Simulation summary

Compound	Case	Theory	Remark	Result
amorphous RuO2 film on Ru(0001) bearing 3.8 OH/nm² (model of the native oxide on Ru)	dichlorobis(cyclopentadienyl)hafnium adsorbed, lateral cell area: 1.57 nm²	r²SCAN+rVV10	includes a rearrangement of the surface; one patch of a glass that a learned potential made	d_min(Hf_molecule–O_surface) 2.15 Å; d_min(Cl_molecule–Ru_surface) 2.57 Å; maximum Hf-Cl bond strain in the molecule on adsorption 17 %; Q_Bader(adsorbate) 0.28 e
amorphous HfO2 with 6.7 OH per nm²	trimethylindium adsorbed on a full inhibitor layer of butanethiol (bound by BuSH + OH* → C4H9S* + H2O; 3.3 per nm²), 1.19 nm² cell, gas at 10 Pa	transition-state theory on ωB97M-V//r²SCAN+rVV10	not checked against measurements; one patch of a glass that a learned potential made; with estimated vibrations	log10 of the fractional coverage of physisorbed or chemisorbed intact molecules in equilibrium with the gas at 250 °C, not counting reactions -5.8
bare WC(0001) with W termination	tricarbonyl(trimethylenemethane)ruthenium adsorbed on a full inhibitor layer of aniline (bound by aniline → C6H6N* + ½ H2; 3.4 per nm²), less one molecule per cell,, surface cell area 0.88 nm², p = 10 Pa	transition-state theory on optB88-vdW//r²SCAN+rVV10	not checked against measurements; the layer has a lower form; with estimated vibrations	log10 of the fractional coverage of physisorbed or chemisorbed intact molecules in equilibrium with the gas at 250 °C, not counting reactions 0.0
bare Ru(10-10)	RuO4 adsorbed, 0.92 nm² cell, gas at 10 Pa	transition-state theory on rev-vdW-DF2//r²SCAN+rVV10	this method missed its lab check on desorption; a bond of the adsorbed molecule is much longer than in the gas; its electronic state is in doubt; r2SCAN+rVV10's magnetism here may be an artefact	log10 of the fractional coverage of physisorbed or chemisorbed intact molecules in equilibrium with the gas at 250 °C, not counting reactions 0.0
hydrogen-terminated 4H-SiC(0001) surface with one H bonded to each topmost Si	MoF6 adsorbed, lateral cell area: 0.98 nm²	HSE06-D3(BJ)//r²SCAN+rVV10	not checked against measurements; an electron probably moves on adsorption; on the hexagonally stacked one of this polytype's two terraces	E_ads of the molecule (negative = bound) -0.31 eV
methylated a-SiO2 (SiOCH model) with 2.8 Si-CH3 and 1.4 OH per nm²	dimethylamine adsorbed on a full inhibitor layer of (dimethylamino)trimethylsilane (bound by SiMe3(NMe2) + H* → SiC3H9* + C2H7N; 0.7 per nm²), lateral cell area: 1.45 nm²	rev-vdW-DF2//r²SCAN+rVV10	r2SCAN+rVV10 missed its lab check on layers' densities and losses; one patch of a glass that a learned potential made; the slab may have a lower form	E_ads of the molecule (negative = bound) -0.32 eV
amorphous MoO3 surface bearing 4.1 OH groups per square nanometer, a model of the native oxide on Mo metal	reaction Mo(MeCp)(CO)2(NO) → Mo(CO)2(NO)* + MeCp* (Mo(MeCp)(CO)2(NO) = dicarbonyl(methylcyclopentadienyl)(nitrosyl)molybdenum), lateral cell area: 1.46 nm²	HSE06-D3(BJ)//r²SCAN+rVV10	not checked against measurements; a structure isn't fully relaxed; one patch of a glass that a learned potential made; other bonds change too	adsorbed-product state energy with respect to the isolated reactants -0.51 eV
hydrogen-passivated Si0.5Ge0.5(100)-(2×1) surface with a single H on every dimer atom	MoO2Cl2 adsorbed, lateral cell area: 1.22 nm²	transition-state theory on HSE06-D3(BJ)//r²SCAN+rVV10	not checked against measurements; one random arrangement of the alloy	log10 of the rate coefficient for molecular desorption in s⁻¹ at 150 °C 9.9; log10 of the rate coefficient for molecular desorption in s⁻¹ at 250 °C 11.2; log10 of the rate coefficient for molecular desorption in s⁻¹ at 350 °C 12.0; log10 of the rate coefficient for molecular desorption in s⁻¹ at 450 °C 12.6